{"compound": "(NH)_S in free-standing monolayer 2H-MoS₂", "method": "r2SCAN+rVV10", "remark": "not checked against measurements", "formation energy when neutral (from N2 gas, H2 gas and α-S) [eV]": 0.08}
{"compound": "(CO)_Se in free-standing monolayer 2H-WSe₂", "method": "r2SCAN+rVV10", "remark": "not checked against measurements", "formation energy when neutral (from graphite, O2 gas and solid Se) [eV]": 0.87}
{"compound": "complex of Mo_W and a nearby H adatom in unsupported monolayer 2H-WS₂", "method": "r2SCAN+rVV10", "remark": "a lower bound, as the guest's own compounds aren't counted; not checked against measurements", "energy of formation of the uncharged defect in tungsten-rich conditions, with molybdenum referred to body-centred cubic Mo and hydrogen to gaseous H₂ [eV]": 1.41, "energy of formation of the uncharged defect in sulfur-rich conditions, with molybdenum referred to body-centred cubic Mo and hydrogen to gaseous H₂ [eV]": -1.13}
{"compound": "In_Mo defect in a free-standing 2H-MoTe₂ monolayer", "method": "r2SCAN+rVV10", "remark": "not checked against measurements", "formation energy when neutral (from solid In and bcc Mo) [eV]": 2.88}